C14H16N2O (#2) | r²SCAN+rVV10 | conduction-band density-of-states effective mass 8.1 m_0 | Nc at 300 K 5.8e+20 cm^-3 | splitting between the lowest and second-lowest conduction bands 0.00 eV | effective hole mass 7.6 m_0 | hole DOS effective mass 5.7 m_0 | effective valence band density of states (300 K) 3.4e+20 cm^-3
ordered Cs0.5Li0.5CuI2 (#23) | r²SCAN + SOC | valence-band spin-splitting energy 18 meV | spin-splitting coefficient αVB 0.14 eV Å | CB spin splitting 0.00 meV
Cs2Al2O(OH)6 (#41) | r²SCAN | distance to the convex hull 0.0 meV atom⁻¹ | cohesive energy (E_coh) 4.40 eV atom⁻¹ | mass per unit volume 3.31 g/cm3
Ba3In2MoO9 (#71) | r²SCAN + SOC | valence-band spin-splitting energy 0.00 meV | spin-splitting coefficient αVB 0.00 eV Å | CB spin splitting 0.00 meV | conduction-band spin-splitting constant α 0.00 eV Å
SrCrC (#129) | r²SCAN+rVV10 | number of interstitial electrons per formula unit 0.08
SrIrPd2Al4 (#166) | r²SCAN | R at λ = 450 nm 36 % | R at λ = 550 nm 55 % | R at λ = 633 nm 59 % | R at λ = 650 nm 60 %
Ti8CoAg3 (#123) | r²SCAN | B0 125 GPa
KPbLaBr6 (P-31c) | r²SCAN+rVV10 | distance to the convex hull 67 meV atom⁻¹ | cohesive energy (E_coh) 3.67 eV atom⁻¹ | mass per unit volume 4.16 g/cm3 | energy of formation including the spin-orbit interaction -1.731 eV atom⁻¹
Ba7Ga4As9 (#59) | r²SCAN+rVV10 | number of electrons in occupied 5p states per Ba atom 6.0 | centroid of the occupied Ba 5p PDOS (EF = 0) -13.46 eV | number of electrons in occupied 4s states per Ga atom 1.1 | centroid of the occupied Ga 4s PDOS (EF = 0) -7.10 eV | number of electrons in occupied 4p states per Ga atom 2.0 | number of electrons in occupied 4s states per As atom 1.7
LaNiPdSnSb (#129) | r²SCAN | wavelength of the dip in R(λ) 460 nm | reflectance at the dip 38 %
TlAgPaTe3 (Cmcm) | r²SCAN+rVV10 | magnetic moment 0.0 μB per atom
LiVTe3O12 (#3) | r²SCAN | hole effective mass along b 1.9 m_0 | hole effective mass at 22° from [10−1] 2.2 m_0 | hole effective mass at 19° from [101] 4.2 m_0
LiSrLa3FeO8 (#38) | r²SCAN+U | maximum sphere-projected spin moment 3.15 μB
Zr2TiNi2Pd2As4 (#6) | r²SCAN | Drude plasma frequency 0.88 eV | square root of the mean-square Fermi velocity 2.17 ×10⁵ m/s | ρλ 149 ×10⁻¹⁶ Ω m² | plasma frequency along the direction where it is lowest 0.69 eV | largest principal plasma frequency 1.03 eV | ρλ product along the best axis 109 ×10⁻¹⁶ Ω m²
YWN3 (#26) | HSE | calculated minimum vertical gap between the valence and conduction bands 2.99 eV | calculated SOC-corrected band gap 2.32 eV | calculated SOC-corrected minimum direct gap 2.94 eV
C12H11N2O8V (#11) | r²SCAN+rVV10 | heat of formation -0.6 eV atom⁻¹